Crystal & System & Method & Remark & Thermodynamic transition level ε(+1/0) relative to the valence band maximum of amorphous InGaZnO$_4$ [eV] \\
\hline
an O vacancy with 2 N in place of 2 O beside it near the interface of amorphous SiO2 on amorphous InGaZnO4 (model 2) & 0.5 Å into the amorphous InGaZnO4 from interface 2 & HSE06 & one site in one model; a metastable level; includes a wider rearrangement of the stack; this method missed its lab check & 1.08 \\